Calculated properties

Task: estimate the PET-OMat-S (machine-learned potential) result for CaLa2As2 (P4/mbm) (remark: without LO-TO splitting).
Answer: highest optical phonon frequency at Γ 176 cm-1

Q: What does r2SCAN give for Nb2AsP (Cm, #8)?
A: The near-Fermi-level density of states (DOS, window half-width ≈ 0.4 eV) is 0.249 states/eV per atom.

Q: What does PBEsol give for Sr5BaO6 (C2/m, #12)?
A: The E_f is -2.77 eV atom⁻¹.

Q: What does r2SCAN give for the neutral point defect V_{Ag} (next to 3 Ag, 8 Ca and 3 Rh) in Ag3RhCa4 (R-3m, #166) (cell size N_atoms = 32)?
A: The near-Fermi-level density of states (DOS, window half-width ≈ 0.4 eV) is 0.488 states/eV per atom.

Q: What does PET-OMat-S (machine-learned potential) give for Pd substituting for Pt in L12 CrPt3 (Pm-3m) (1 in 24)?
A: The ΔE_sub is 0.17 eV.

Task: estimate the r2SCAN result for the point defect Se_{Br} (site 1 of 3) in CuK2Br3 (Pnma, #62) (on 1 of 24 sublattice sites).
Answer: a-axis length 12.65 Å, cell parameter along the b axis 4.298 Å, lattice parameter c 13.27 Å, mean nearest-neighbor distance d_NN of the dopant site 2.248 Å and relative variation of the volume per atom 0.308 %

Task: estimate the vdW-DF-C09 result for Cd2Pb4Te3Se3 (C2, #5).
Answer: cell volume per atom 29.4 Å3/atom

Task: estimate the rMS-RPBEl result for the point defect B_{C} in Hf3CSb (Cmcm, #63) (on 1 of 6 sublattice sites) (remark: doubtful: it includes the strain energy of another functional's geometry).
Answer: ΔE_sub 0.69 eV

Task: estimate the r²SCANh result for a neutral He interstitial in NaLuRuH6 (F-43m) (36-atom cell).
Answer: calculated largest energy gap near the Fermi level 3.755 eV and calculated energy of the lowest unoccupied state relative to the highest occupied state 3.755 eV

Q: What does HSE06 give for the ZnRu4Ti5 (101) surface (P4/mmm, #123) (film thickness 9.0 Å)?
A: The near-Fermi-level density of states (DOS, window half-width ≈ 0.2 eV) is 0.303 states/eV per atom.

Q: What does r²SCAN+D3(BJ)-ATM give for Ti6O7 (C2/m)?
A: The near-Fermi-level density of states (DOS, window half-width ≈ 0.4 eV) is 0.386 states/eV per atom.

Task: estimate the PBEsol+DMFT result for the neutral point defect V_{Sr} in Fe2SrP4 (I4/mmm, #139) (cell size N_atoms = 28).
Answer: largest long-lived d-shell local moment in the paramagnetic state 0.242 μ_B and max. d-shell μ_inst 1.674 μ_B

Q: What does rVV10 give for an atomically thin sheet of IrSF (P3m1, #156) (4-layer)?
A: The cleaving energy is 0.65 J m⁻².

Q: What does r2SCAN give for SnMgRb2Te4 (I-42m, #121)?
A: The compression modulus is 17 GPa.

Q: What does PBEsol+DMFT give for HfTiNi2Ge4 (P4mm)?
A: The largest long-lived d-shell local moment in the paramagnetic state is 0.163 μ_B and the max. d-shell μ_inst is 1.625 μ_B.

Q: What does r²SCAN+SOC give for the point defect Zr_{Nb} (next to 2 Al, 6 Mo and 6 Nb) in AlMo5Nb6 (C2/m, #12) (on 1 of 12 sublattice sites) (remark: doubtful: it includes the strain energy of another functional's geometry)?
A: The ΔE_sub is 0.28 eV.